First-principles data

hydroxylated (0001) slab of wurtzite ZnO (bridging OH: 5.6 nm⁻²), surface Zn atom (bonded to 3 O, and to O of the adsorbate; 1.2 Å below the adsorbate-free surface's top heavy atom) beside the adsorbed product of the step O-SnCl3* + H2O → O-SnCl2(OH)* + HCl (earlier: SnCl4 binds at O-H and loses Cl as HCl), adsorption density 0.92 nm⁻² / PBEsol ΔSCF on r2SCAN+rVV10 geometries (remark: its lab check passed, but had no case like this; the slab has an unscreened polarization field; the slab's own field lowers the top's lines by roughly 0.2 eV against the substrate's; the product may have lower forms) / binding energy offset of the zinc 2p3/2 photoemission peak from the substrate's own peak 0.19 eV